Simulation summary

With r²SCAN+rVV10, we obtain for a free-standing (111) film of 8 cation layers cut from polar orthorhombic (Pca21) ZrO2 (polar axis c, with 4 H2O taken up on each face and 1 × (H⁺ taken off on the positive face and H⁺ added on the negative face) per 46 Å² cell) (remark: not checked against measurements) a cation Bader charge averaged over cation layer 7 (layer 1 at the positive polar face) of 2.68 e and a cation Bader charge averaged over cation layer 8 (layer 1 at the positive polar face) of 2.68 e. Calculations on a freestanding (101)-oriented Hf0.5Zr0.5O2 thin film 8 cation layers thick, cut from the ferroelectric orthorhombic Pca2_1 phase (polar direction c, Hf/Zr/Hf/Zr plane sequence, per 37 Å² cell the positive face gains 1 F⁻ and the negative face an equal number of H⁺) with r²SCAN+rVV10 (remark: not checked against measurements) yield a cation Bader charge averaged over cation layer 7 (layer 1 at the positive polar face) of 2.67 e and a cation Bader charge averaged over cation layer 8 (layer 1 at the positive polar face) of 2.60 e. With r²SCAN+rVV10, we obtain for a freestanding (101)-oriented HfO2 thin film 8 cation layers thick, cut from the ferroelectric orthorhombic Pca2_1 phase (bulk P along [001], H2O surface density of 5 per 36 Å² on each of the two faces) (remark: not checked against measurements; it may have no barrier to the lower form; only metastable) a cation Bader charge averaged over cation layer 7 (layer 1 at the positive polar face) of 2.67 e and a cation Bader charge averaged over cation layer 8 (layer 1 at the positive polar face) of 2.69 e. With r²SCAN+rVV10, we obtain for a free-standing θ-Al2O3(001) slab (C2/m) with 7 cation layers (indexing cell: 11.8 × 2.9 × 5.6 Å, adsorbates: none) (remark: not checked against measurements) an average net cation charge from Bader analysis in cation layer 7, counted from the termination with the higher vacuum level of 2.48 e. With r²SCAN+rVV10, we obtain for a freestanding (11-20)-oriented film of wurtzite GaN (P63mc, 10 cation layers thick) (with 3 adsorbed H2O per face in a 29 Å² surface unit cell) (remark: not checked against measurements; some molecules are loosely bound and turn easily; sensitive to the arrangement of H) an average net cation charge from Bader analysis in cation layer 7, counted from the termination with the higher vacuum level of 1.62 e, an average net cation charge from Bader analysis in cation layer 8, counted from the termination with the higher vacuum level of 1.62 e, an average net cation charge from Bader analysis in cation layer 9, counted from the termination with the higher vacuum level of 1.66 e and an average net cation charge from Bader analysis in cation layer 10, counted from the termination with the higher vacuum level of 1.78 e. Calculations on a substrate-free alpha-Ga2O3 film (R-3c corundum) with (01-12) orientation and 7 layers of cations (indexing cell: 5.0 × 5.0 × 13.4 Å, adsorbates: none) with r²SCAN+rVV10 (remark: not checked against measurements) yield an average net cation charge from Bader analysis in cation layer 7, counted from the termination with the higher vacuum level of 1.92 e.